compound & system & theory & remark & result \\
\hline
SiO$_{2}$/Si(001) & Si dangling bond (backed by three Si, a model of the Pb1 centre) near the interface, 0.6 Å into the Si from interface 2, total charge 0, reaction: Si-H → bare Si + H in a nearby bond & HSE & one path at one site in one model; this method missed its lab check & forward barrier 2.64 eV; reverse barrier 0.67 eV; reaction energy (final less initial state) 1.97 eV \\
near-interface C dangling bond with three Si neighbours in SiO$_{2}$ on the polar 4H-SiC surfaces & 0.8 Å into the 4H-SiC from interface 2, the C face, (000-1), of 4H-SiC against SiO2, total charge 0, reaction: C• + HF → C-F + H & HSE & one path at one site in one model; not checked against measurements & forward barrier 3.40 eV; reverse barrier 0.83 eV; reaction energy (final less initial state) 2.57 eV \\
oxygen vacancy near the a-SiO$_{2}$/a-InGaZnO$_{4}$ interface & 1.2 Å into the amorphous InGaZnO4 from interface 2, total charge +1, reaction: H in the O vacancy → the vacancy + H on a nearby anion & r²SCAN & one path at one site in one model; not checked against measurements & forward barrier 1.00 eV \\
SiO2 on Si0.75Ge0.25(110) strained to Si & Si dangling bond (backed by three Si, a centre of the Pb family) near the interface, 0.9 Å into the Si0.75Ge0.25 from interface 1, total charge +1, reaction: Si-H + H on an anion → bare Si + H2 & r²SCAN & one path at one site in one model; the same calculation in HSE06 missed its lab check & forward barrier 0.65 eV; reverse barrier 0.41 eV; reaction energy (final less initial state) 0.25 eV \\